When a surface Zr atom (bonded to 6 O, and to 2 Br of the adsorbate; 1.3 Å below the adsorbate-free surface's top heavy atom) beside reacted Br2 (split into Br (on Zr) and Br (on O and Zr)) on clean m-ZrO2(-111) (coverage 0.75 × 10¹⁴ cm⁻²) is calculated with HSE06 ΔSCF on r²SCAN+rVV10 geometries (remark: its lab check passed, but had no case like this; its calibration, in a metal, may not carry over; other products may be lower; less sure for a transition metal in a compound), the Zr 3d5/2 core-level binding energy (CLBE, from the surface's pre-adsorption vacuum level, aligned to one measured peak) is 186.79 eV.